Hf4O2N3 (R-3m, no. 166) by r²SCAN → formation energy per atom -2.4 eV per atom
NaGdIn11Al3F24 (Cmmm) by r²SCAN → formation energy per atom -2.6 eV per atom